Computed values

compound; system; functional; remark; Arrhenius activation energy of the reaction from the adsorbed state (250 °C) [eV]; log10 of the prefactor of the reaction from the adsorbed state in s⁻¹ (250 °C); log10 of the rate constant of the reaction from the adsorbed state in s⁻¹ (250 °C); log10 of the reverse rate constant in s⁻¹ (250 °C); log10 of the reaction probability per collision (250 °C)
amorphous SiO2 with 4.1 OH/nm²; reaction OH* + MeSO3H → O3SMe* + H2O (MeSO3H = methanesulfonic acid), in-plane cell area 1.45 nm², pressure of the gas 10 Pa; transition-state theory on r2SCAN+rVV10; "this method missed its lab check on sticking probabilities; one patch of a glass that a learned potential made; the slab has a lower form"; 0.57; 11.0; 5.5; 8.6; -1.6